Calculated properties

an SnS-type monolayer of Si2SeTe (Si and Se above, Si and Te below), uniform polarization reversal at fixed lattice, s is the path length over all atoms by r²SCAN+rVV10 (remark: not checked against measurements; the gap closes away from the polar form, so it's sensitive to the k-mesh) -> ΔE(s = 0 → 1.14 Å) 165.9 meV per 4-atom cell, ΔE(s = 0 → 1.29 Å) 54.4 meV per 4-atom cell, ΔE(s = 0 → 1.47 Å) 0.0 meV per 4-atom cell